{"formula": "TaNbO4", "sg": "Cmmm", "xc": "revPBE", "heat of formation [eV atom⁻¹]": -2.5}
{"formula": "HfZr3C3N", "sg": "#160", "case": "+2.4% (0001) biaxial strain", "xc": "MS2", "N(E) within ~0.2 eV of EF [states/eV per atom]": 0.146}
{"formula": "antimony triiodide (SbI3)", "sg": "#148", "case": "in the AsI3 lattice", "xc": "rev-vdW-DF2", "hole effective mass mh* harmonically averaged over directions [m₀]": 0.719}
{"formula": "Pb2ZrTiO6", "sg": "P4/mmm", "case": "on the lattice of Ba2ZrTiO6", "xc": "PBE0", "calculated Eg^dir [eV]": 4.016}